Simulation summary

Task: estimate the r2SCAN result for Co-for-Ni substitution at the CSL interface of NiAl(110) and WC-type TaN(0001) (Ta-terminated) (one solute atom per 1.51 nm², matched at 13:20 surface cells, rotated by 16.1°, TaN strained by 1.5% and -0.6%) (remark: not checked against measurements; an idealized interface, with no sites tried inside the TaN).
Answer: min E_seg vs. substitutional solute in bulk NiAl (E_seg < 0: segregation favored) -0.14 eV

Q: What does RPBE give for Ru on Ni sites at the coincidence-matched interface of N-terminated wurtzite AlN(000-1) with NiAl(110) (one solute atom per 0.93 nm², matched at 8:11 surface cells, rotated by 12.4°, AlN strained by 3.7% and -2.7%) (remark: not checked against measurements; an idealized interface, with no sites tried inside the AlN)?
A: The min E_seg vs. substitutional solute in bulk NiAl (E_seg < 0: segregation favored) is -0.24 eV.